DFT results

Compound, Symmetry, Case, Functional, Remark, Result
Ag8In2Sb, C2/m, -, LDA, -, "near-Fermi-level density of states (DOS, window half-width ≈ 0.4 eV) 0.260 states/eV per atom"
Nb6Au7, R-3m, on the lattice of Nb6Ni7, vdW-DF2, -, "near-Fermi-level density of states (DOS, window half-width ≈ 0.4 eV) 0.732 states/eV per atom"
Re2Mo2S7Se, P3m1, at 1 GPa, HSE06+D3(BJ), -, "near-Fermi-level density of states (DOS, window half-width ≈ 0.4 eV) 0.370 states/eV per atom"
CuAgSi4Sb6, Cm, -, SG4, -, "near-Fermi-level density of states (DOS, window half-width ≈ 0.4 eV) 0.207 states/eV per atom"
Tl2Cu2CaBa2O8, I4/mmm, -, SG4, -, "near-Fermi-level density of states (DOS, window half-width ≈ 0.4 eV) 0.150 states/eV per atom"
Cu5Co7, P3m1, -, r2SCAN, -, "near-Fermi-level density of states (DOS, window half-width ≈ 0.4 eV) 0.612 states/eV per atom; spin polarization near the Fermi level -56.55 %; maximum site-projected spin moment 1.921 μ_B"
MoTe2, P21/m, at 2 GPa, optPBE-vdW, -, "near-Fermi-level density of states (DOS, window half-width ≈ 0.4 eV) 0.382 states/eV per atom"
TiLa3Sb5, P63/mcm, -, PBEsol, doubtful, "near-Fermi-level density of states (DOS, window half-width ≈ 0.4 eV) 0.455 states/eV per atom"
CoPdB2, P21/c, -1% uniaxial strain along [010], PBEsol, -, "near-Fermi-level density of states (DOS, window half-width ≈ 0.4 eV) 0.456 states/eV per atom; E_strain 0.577 meV/atom; stress along the uniaxial loading direction (positive for tension) -2.243 GPa"
Sr2NiO4, I4/mmm, spins alternating (110) planes, r2SCAN, -, "near-Fermi-level density of states (DOS, window half-width ≈ 0.4 eV) 0.941 states/eV per atom; maximum site-projected spin moment 0.000 μ_B"
Zr5HfC6, P6/mmm, -, HISS+SOC, -, "near-Fermi-level density of states (DOS, window half-width ≈ 0.4 eV) 0.284 states/eV per atom"
AlB5N3Sb3, Amm2, on the lattice of AlB5N3As3, r2SCAN+rVV10, doubtful, "near-Fermi-level density of states (DOS, window half-width ≈ 0.4 eV) 0.236 states/eV per atom"
CoFeY2Ge4, C2, +2.25% biaxial strain in the (001) plane, LDA, -, "near-Fermi-level density of states (DOS, window half-width ≈ 0.4 eV) 0.755 states/eV per atom"
Sc8TeSe3, I4mm, -, mBEEF, -, "near-Fermi-level density of states (DOS, window half-width ≈ 0.4 eV) 0.709 states/eV per atom"
Ni5MoNb6, Immm, -, PBEsol, -, "near-Fermi-level density of states (DOS, window half-width ≈ 0.4 eV) 1.148 states/eV per atom"
MnCr6Al6, Immm, on the lattice of MnCr6Ga6, r2SCAN, -, "near-Fermi-level density of states (DOS, window half-width ≈ 0.4 eV) 0.638 states/eV per atom; maximum site-projected spin moment 3.844 μ_B"